Task: estimate the harmonic transition-state theory on r²SCAN+rVV10//rev-vdW-DF2 result for the reaction Ru(dmbd)(CO)3* → Ru(CH3C(CH2)C(CH2)CH2)(CO)3* + H* on Ru(10-15) precovered with 1.2 dmbd per nm² (1.69 nm² cell, dmbd: 2,3-dimethylbutadiene) (remark: the same calculation in rev-vdW-DF2 missed its lab check on clean surfaces' barriers; may be too fast, as any rise to the separated fragments isn't counted).
Answer: decadic logarithm of the reactive sticking coefficient at 300 °C in the absence of blocking by the layer 0.0

Task: estimate the HSE06 ΔSCF on r²SCAN geometries result for S on O's site next to interstitial Li in β-Ga2O3 (space group C2/m) (charge +1, on the O site with 3 Ga at 1.84 to 1.94 Å, atom: S with 3 Ga at 2.17 to 2.29 Å and 1 O at 2.81 Å, part of the defect) (remark: such values missed their lab check, which had only other elements).
Answer: S 2p binding energy minus that of sulfur substituting for oxygen in charge state 0 0.35 eV

Task: estimate the PBEsol on HSE06 geometries result for a nearest-neighbor F(i)–V(Ge) pair in α-Ge (at the measured lattice, charge 0, spin 1/2, about Cs symmetry, nucleus: Ge with 3 Ge at 2.46 to 2.57 Å and 1 F at 2.82 Å, 3.75 Å from the atom with the most spin, mean of 2 alike) (remark: sensitive to the k-mesh).
Answer: N↑ − N↓ in the atom's Voronoi cell 0.018 electrons

Task: estimate the HSE06 on r²SCAN geometries result for an O atom (bonded to 1 Ga and 2 Zn; 2.96 Å from the defect) at interstitial H (charge -1; as a hydroxyl; nearest metals Zn at 2.2 Å, Zn at 2.4 Å, Zn at 2.5 Å, In at 3.0 Å and In at 3.1 Å) in amorphous multicomponent oxide with In, Ga and Zn cations in a mole ratio of 3:2:1 (remark: such values missed their lab check; a learned potential made the glass; the structure isn't a minimum in HSE06; it may ionize in a larger cell; metals trap two of the electrons, and in HSE06 such forms are almost never as stable as charge +1).
Answer: ¹⁷O C_Q 4.64 MHz

Task: estimate the rev-vdW-DF2 result for inward O diffusion at Ir(100) (1.7 O atoms/nm², from its most stable site up to 2.15 Å deep to that 2.15 to 4.3 Å deep) (remark: not checked against measurements; the real surface reconstructs, unlike this one; the saddle leads to a state with a displaced host atom; not the effective barrier, as the route passes a lower minimum that would trap the atom).
Answer: transition-state energy relative to the initial state, excluding zero-point energy 1.91 eV

Q: What does LAK on r²SCAN geometries give for an In atom (neighbours O at 2.09, 2.15, 2.18, 2.20, 2.23 and 2.30 Å; nearest metal Ga at 3.01 Å; 2.77 Å from the defect) at interstitial H (charge +1; as a hydroxyl; nearest metals Ga at 2.5 Å, Ga at 2.5 Å, In at 2.8 Å, In at 2.8 Å and Ga at 3.2 Å) in InGaZnO4 with an amorphous structure (remark: such values missed their lab check, which had only other elements; a learned potential made the glass; includes a lasting rearrangement of the glass; the sign means little, as η is near 1)?
A: The indium-115 quadrupolar coupling C_Q is -110 MHz and the electric field gradient asymmetry parameter is 0.97.

Q: What does PBE0-D3(BJ) on r²SCAN+rVV10 geometries give for the reaction Si-O + NH3 → Si-NH2 + H-O of one molecule with one Si-O bond in amorphous-phase La2Si2O7 (at one 1.71 Å bond picked as typical, with the attacked Si bonded to 4 O, and the leaving O to 2 Si and 1 La at angles of 88° and 127° to the bond) (remark: not checked against measurements; a learned potential made the glass; other bonds change too; the search is unsure in glasses with a metal; includes a lasting rearrangement of the glass)?
A: The encounter complex energy relative to the infinitely separated molecule and glass is 0.57 eV.

Task: estimate the r²SCAN+rVV10//rev-vdW-DF2 result for the elementary step AlH3(N(CH3)3)(ads) → AlH3(ads) + N(CH3)3(ads) on Mo(110) bearing a Br precoverage of 5.3 nm⁻² (1.12 nm² cell) (remark: the same calculation in rev-vdW-DF2 missed its lab check on clean surfaces' barriers; the layer rearranges into a higher form than its reference, and a lower one may exist; the clean surface was searched harder than the layer; only an estimate, as no saddle converged).
Answer: change in transition-state energy from the clean surface, with both energies relative to the gas 1.15 eV

Task: estimate the LDA on r²SCAN+rVV10 geometries result for a shorted capacitor of polar (Pca21) Hf0.5Zr0.5O2 (001) between Mo(110) electrodes (8 cation planes thick, ordered alloy, bcc Mo strained to fit the film, abrupt single-domain model, polarization counted from cubic fluorite, with 1/6 O removed for each outermost cation at its top interface, polarized toward the top interface) (remark: not checked against measurements).
Answer: normal component of the electric field within the film (negative if directed against the polarisation) 0.3 MV/cm

Task: estimate the RPBE result for diffusion of the F interstitial or interstitialcy along the Σ7 (21-30) twin boundary in WC-type TaN (remark: not checked against measurements).
Answer: barrier height for diffusive migration along [0001] 1.68 eV, barrier height for diffusive migration along [4-510] 3.81 eV, lowest activation energy for migration along the boundary minus that in the bulk -1.69 eV and migration barrier in the easiest direction minus the bulk's, plus the segregation energy -5.63 eV

Q: What does harmonic transition-state theory on rev-vdW-DF2 give for the reaction Ti(CH3)2Cp2* → Ti(CH3)2(Cp)* + (Cp)* on Si/Ti-terminated Ti5Si3(0001) (remark: this method missed its lab check on barriers; the program warned about an electronic state; the path may rise further; only an estimate, as no saddle converged)?
A: The log10 k_fwd (s⁻¹) at 200 °C is 8.4, the log10 k_fwd (s⁻¹) at 300 °C is 9.2, the log10 k_fwd (s⁻¹) at 400 °C is 9.7, the log10 of the reverse reaction rate per site in s⁻¹ at unit coverages and 300 °C is -13.6 and the log10 of the fraction of gas-phase collisions with the surface that lead to reaction at 300 °C is 0.0.

Task: estimate the HSEsol result for a nearest-neighbor Mg(Si)–Be(Si) pair in 4H-SiC (in its lowest form at each charge) (remark: the spin is unsure; not checked against measurements).
Answer: lowest principal value of the force dipole tensor at defect charge q = -2, Fermi level at the top of the valence band (positive when it dilates the crystal) -9.6 eV, median eigenvalue of P_ij for q = -2 and E_F = E_v (positive = lattice expansion) 12.6 eV and maximum eigenvalue of the elastic dipole tensor P_ij for q = -2 and E_F = E_VBM (positive = expansive) 20.2 eV

Q: What does transition-state theory with Eckart tunneling on PBE0-D3(BJ)//ωB97X-D3(BJ) give for the gas-phase oxidative addition Rh(EtCp) + H2O → RhH(EtCp)(OH) (remark: the same calculation in ωB97M-V missed its lab check on rates; needs a change of spin, so may be far slower; another path, which needs no crossing of spins, may set the rate; may be far slower at low pressure)?
A: The log10 of the high-pressure-limit rate constant (cm³ molecule⁻¹ s⁻¹) for the singlet pathway at 100 °C is -17.4, the log10 of the high-pressure-limit rate constant (cm³ molecule⁻¹ s⁻¹) for the singlet pathway at 200 °C is -16.8, the log10 of the high-pressure-limit rate constant (cm³ molecule⁻¹ s⁻¹) for the singlet pathway at 300 °C is -16.3 and the log10 of the high-pressure-limit rate constant (cm³ molecule⁻¹ s⁻¹) for the singlet pathway at 400 °C is -15.9.

Q: What does r²SCAN+rVV10 give for (Ge, Ti)-codoped t-Hf0.5Zr0.5O2 (P42/nmc) with dopants on 6.25% and 6.25% of cation sites, respectively (stress-free, one quasi-random Hf14Zr14Ge2Ti2O64 cell)?
A: The mean bond distance of Ge to its bonded neighbours is 1.788 Å, the mean bond distance of Hf to its bonded neighbours is 2.126 Å and the mean bond distance of Zr to its bonded neighbours is 2.133 Å.

Task: estimate the rev-vdW-DF2 result for the reaction TiCpCl3* → Ti(cyclo[CCHCHCHCH])Cl3* + H* on Al-terminated γ-TiAl(110) precovered with 3.7 CH3CH(CH2)CH3 per nm² (1.37 nm² cell) (remark: this method missed its lab check on clean surfaces' barriers; the surface itself rearranges; the layer rearranges into a higher form than its reference, and a lower one may exist; may include a further rebuilding of the surface; it binds differently on the clean surface).
Answer: change in transition-state energy from the clean surface, with both energies relative to the gas 1.19 eV

Q: What does r²SCAN on r²SCAN+rVV10 geometries give for a Ti atom (bonded to 4 O, and to Cu of the surface) of intact adsorbed Ti(OMe)4 on clean Cu(111) surface (coverage 1.14 per nm²)?
A: The net Bader charge of the titanium atom in the ground state is 2.19 e, the net Bader charge of the core-ionized titanium atom, core-hole charge included is 1.84 e and the adsorbate's uptake of Bader electrons in response to core ionisation (overstates the charge transfer) is 1.06.